Simulation summary

* SrFe3(P2O7)2 (P21/c), (100) surface, ending in half a plane of FeO2 over O, from the bulk band edges: HSE06 CBM depth below vacuum 2.67 eV